Calculated properties

[DFT-r2SCAN] Ba2CuOsO6 (I4/mmm): magnetic moment = 0.26 Bohr magnetons per atom
[r2SCAN+U with the gap of HSE06, with independent particles] monoclinic sodium nickel dioxide: extinction coefficient k of the film at 365 nm = 0.17, 365 nm refractive index (RI) of the film = 2.67
[DFT-r2SCAN] Al4B6O15 (R3): ε∞ = 2.58, lowest optical phonon frequency = 172 cm⁻¹, frequency of the highest optical mode at the Γ point (LO–TO splitting included) = 1499 cm⁻¹, Pekar factor 1/ε∞ − 1/ε_0 = 0.204
[r2SCAN+rVV10] YSc2Te (Cmcm) (remark: the magnetic order is undecided): magnetic moment = 0.23 Bohr magnetons per atom